Computed values

## LaYO2(O2) (Cm)
r²SCAN results
wavenumber of the most intense Raman band in the region above 50 cm⁻¹: 853 cm⁻¹
Raman scattering efficiency of the strongest peak above 50 cm⁻¹: 585.2 10⁻⁹ per cm and steradian
Raman efficiency summed over all non-longitudinal modes above 50 cm⁻¹: 1029.8 10⁻⁹ per cm and steradian
fraction of the total integrated Raman intensity in the strongest peak: 57 %
maximum zone-center phonon frequency without the nonanalytic correction: 853 cm⁻¹

## CuPt-ordered GaAs₀.₅P₀.₅
r²SCAN results
remark: with a line 68% as strong at 342 cm⁻¹
wavenumber of the most intense Raman band in the region above 50 cm⁻¹: 273 cm⁻¹

## LiCd₂GaS₄ (I4̄2m)
r²SCAN results
remark: with a line 81% as strong at 230 cm⁻¹
wavenumber of the most intense Raman band in the region above 50 cm⁻¹: 81 cm⁻¹